Pb4O2SCl2 (C2/m) by r2SCAN+rVV10 -> E_above_hull 7 meV/atom, E_coh 3.89 eV atom⁻¹, theoretical density 7.42 g/cm³, SOC-corrected formation energy -1.129 eV atom⁻¹
triclinic C15H10Cl2O2 (P-1) by r2SCAN+rVV10 -> average volume per atom 10.7 Å3/atom
tetragonal HfZrMnRu (P4mm) by DFT-r2SCAN -> mean Bader effective charge QB of Hf 1.25 e, mean Bader effective charge QB of Zr 1.27 e, mean Bader effective charge QB of Mn -0.85 e, mean Bader effective charge QB of Ru -1.66 e
TmPtAs (P63/mmc) by DFT-r2SCAN -> optical reflectivity R at 450 nm 41 %, optical reflectivity R at 550 nm 42 %, optical reflectivity R at 633 nm 48 %, optical reflectivity R at 650 nm 49 %